DFT results

With DFT (PBEsol), we obtain for a 3-atom Mo cluster adsorbed on H-passivated Si(100)-2×1, one H bonded to every dimer atom (lowest-energy motif found, surface reactions not excluded) (remark: the same calculation in r2SCAN+rVV10 missed its lab check; it reacts with the surface, and a lower structure may well be missing) an energy per atom relative to the bulk metal of 1.92 eV and an E_b/n relative to isolated gas-phase atoms (positive = bound) of 5.20 eV.
With DFT (PBEsol), we obtain for the Mo cluster of 5 atoms on β-Si₃N₄(10-10) carrying 4.5 NH₂/nm² and 4.5 NH/nm² (most stable cluster geometry obtained, surface reaction not included) (remark: the same calculation in r2SCAN+rVV10 missed its lab check) an energy per atom relative to the bulk metal of 2.86 eV and an E_b/n relative to isolated gas-phase atoms (positive = bound) of 4.26 eV.
With r²SCAN+rVV10, we obtain for 4-atom tungsten cluster on an unsupported MoS₂ monolayer with one out of 16 upper-layer S atoms missing (most stable cluster geometry obtained, surface reaction not included) (remark: this method missed its lab check; rests on an intact structure that is metastable against reacting with the surface) an energy per atom relative to the bulk metal of 3.08 eV and an E_b/n relative to isolated gas-phase atoms (positive = bound) of 5.27 eV.
Calculations on a 2-atom ruthenium cluster on the α-cristobalite SiO₂(101) surface functionalized with 4.9 NH₂ groups per nm² (most stable cluster geometry obtained, surface reaction not included) with r²SCAN+rVV10 (remark: this method missed its lab check; the surface is metastable, as it has a lower form) yield an energy per atom relative to the bulk metal of 4.07 eV and an E_b/n relative to isolated gas-phase atoms (positive = bound) of 2.60 eV.
Calculations on Pd cluster with 6 atoms on Ru(0001) (most stable cluster geometry obtained, surface reaction not included) with r²SCAN+rVV10 (remark: this method missed its lab check; a larger cell may hold a lower, longer shape; this method wrongly makes the bulk metal magnetic) yield an energy per atom relative to the bulk metal of -0.03 eV.
Calculations on 6-atom Ir cluster on the TiN(111) surface terminated with a monolayer of NH substituting for the next N layer (most stable cluster geometry obtained, surface reaction not included) with RPBE (remark: the same calculation in r2SCAN+rVV10 missed its lab check; a larger cell may hold a lower, longer shape; an idealized termination) yield an energy per atom relative to the bulk metal of 2.52 eV and an E_b/n relative to isolated gas-phase atoms (positive = bound) of 4.01 eV.
With r²SCAN+rVV10, we obtain for a 3-atom Pd cluster on hydroxylated α-Al2O3(0001), with 15.3 bridging OH per nm² (lowest form found, unreacted with the surface) (remark: this method missed its lab check; this method wrongly makes the bulk metal magnetic) an energy per atom relative to the bulk metal of 2.40 eV.
With r²SCAN+rVV10, we obtain for a 6-atom Al cluster on bare monoclinic HfO2(-111) (lowest form found, unreacted with the surface) (remark: this method missed its lab check) an energy per atom relative to the bulk metal of 0.71 eV, an E_b/n relative to isolated gas-phase atoms (positive = bound) of 3.03 eV, a dissociation energy into adsorbed 4-atom and 2-atom clusters of 1.61 eV and a dissociation energy into adsorbed 3-atom and 3-atom clusters of 1.70 eV.